First-principles data

Cd5ZnHg6Se4Te8 (space group Fmm2) / r2SCAN / E_mix (ref. Hg3Zn3Se2Te4 and Hg3Cd3Se2Te4, both Pmm2): 0.326 meV/atom